Computed values

alpha-Ga2O3 (R-3c), interstitial Ar by r2SCAN (remark: the guest may have taken a host atom's site; this charge state isn't settled) -> dNN(Ar–Ga) at q = +4 2.30 angstrom